| compound | symmetry | system | functional | remark | result |
|---|---|---|---|---|---|
| ZnInGaO4 | R3m | Zr on Ga's site, ordered model, charge +1, no free-carrier scattering, 1e20 defects/cm³, averaged over directions | PBEsol (partly with r2SCAN force constants) + T-matrix and Boltzmann transport | the same calculation in r2SCAN missed its lab check on dopants that give free carriers; the defect's scattering is probably a little low; the real, disordered material conducts heat much less well | 300 K lattice thermal conductivity with phonon MFPs boundary-limited to 20 nm 5.16 W/m·K; 300 K lattice thermal conductivity with phonon MFPs boundary-limited to 100 nm 9.17 W/m·K; 300 K lattice thermal conductivity with phonon MFPs boundary-limited to 1000 nm 15.6 W/m·K |
| β-ZrF<sub>4</sub>(100) with one extra ZrF<sub>4</sub> unit | - | reaction Zr(hfac)* + 3 F* → ZrF3(hfac)(g) at the added Zr atom (originally bonded to 6 F), 1.54 nm² slab cell | HSE06-D3(BJ)//r2SCAN+rVV10 | not checked against measurements | desorption energy of the etching product 2.09 eV |
| amorphous In-Ga-Zn oxide (In:Ga:Zn = 2:1:1) | - | Ga atom (bonded to 6 O; 3.97 Å from the defect) at an O vacancy holding two H (charge 0; as two H on metals; the missing O was bonded to 4 In; nearest metals In at 1.9 Å, In at 2.4 Å, In at 2.6 Å, In at 3.5 Å and In at 3.6 Å) | r²SCAN | such values missed their lab check; a learned potential made the glass; includes a lasting rearrangement of the glass; the sign means little, as η is near 1 | nuclear quadrupole coupling constant C_Q of ⁷¹Ga 6.7 MHz; quadrupolar asymmetry parameter η<sub>Q</sub> 0.90 |
| orthorhombic titanium monosilicide | Pnma | bound F–vacancy pair, with the vacancy on the Ti site,, relative to the vacancy-free host, F adjacent to 3 Ti and 3 Si, HF as F source and H<sub>2</sub> as by-product, pure Ti as reservoir for the removed Ti | r²SCAN | not checked against measurements | dissolution energy neglecting zero-point vibrations 4.23 eV; heat of solution with zero-point correction 4.17 eV |
| elementary step CHC(O)O* + * → CO<sub>2</sub>* + CH* on Rh(111) | - | - | optB88-vdW//rev-vdW-DF2 | not checked against measurements | ΔE<sub>r</sub> (each adsorbed species calculated separately) -0.70 eV |
| an adatom of F on free-standing monolayer h-BN | - | - | r2SCAN+rVV10 | not checked against measurements | binding energy of the free neutral atom to the sheet (positive if bound) 1.62 eV |
| c-[CCCH(O)CHCHCH]* → CHCHCHCCCHO* on Mo(110) | - | - | r2SCAN+rVV10//rev-vdW-DF2 | not checked against measurements | ΔE<sub>r</sub> (each adsorbed species calculated separately) -0.77 eV |
| bare Ru(0001) versus methylated amorphous SiO2 (a model of SiOCH), with 2.8 Si-CH3 and 1.4 OH per nm² | - | initial uptake of (2,4-dimethylpentadienyl)(ethylcyclopentadienyl)ruthenium after the inhibitor (dimethylamino)trimethylsilane (100 Pa; a layer with a one-molecule gap in each cell wherever it stays, which leaves SiOCH with none), precursor at 10 Pa | transition-state theory on optB88-vdW//r2SCAN+rVV10 (no better than guessing on published processes) | r2SCAN+rVV10 missed its lab check on sticking probabilities; first steps on ideal surfaces, not a film's selectivity; one patch of a glass that a learned potential made; the slab may have a lower form; this approach missed its lab check on selectivity; uptake on Ru(0001) may be too high; uptake on SiOCH may be too low | log10 of the uptake rate ratio of Ru(0001) to SiOCH at 250 °C 7.7; log10 of the uptake rate ratio of Ru(0001) to SiOCH at 350 °C 6.8 |